{"compound": "low-cristobalite SiO2 (101) facet terminated by single silanols at 4.9/nm²", "system": "Zn atom (in C6H18HfN3OZn; bonded to O and N, and to 2 O of the surface) of the adsorbed product of the step Zn-O-H* + Hf(NMe2)4 → Zn-O-Hf(NMe2)3* + HNMe2 (earlier: ZnMe2 binds at O-H and loses Me as CH4, then H2O replaces the grafted group's Me with OH, releasing CH4), coverage 0.61 per nm²", "method": "PBEsol ΔSCF on r2SCAN+rVV10 geometries", "remark": "its lab check passed, but had no case like this; its calibration, in a metal, may not carry over; the product may have lower forms", "BE(Zn 2p3/2) relative to E_vac of the surface prior to adsorption (single-line experimental calibration) [eV]": 1027.34}
{"compound": "wurtzite AlN", "space_group": "P63mc", "system": "interstitial H, net spin 1 μB at charge 0 and 0 μB at charge -1", "method": "HISS", "remark": "one charge is never the lowest (negative U); this method missed its lab check", "(0/1-) level relative to the valence band maximum [eV]": 2.79, "(0/1-) level's depth below the conduction band minimum [eV]": 3.83}